HfZrNiP (P21/m) by the Boltzmann equation for a metal (r²SCAN, scaled by Ziman's formula, with PBEsol's spin-orbit correction) → ρph(77 K) from Ziman's formula (r2SCAN, with any SOC correction) 5.40 μΩ cm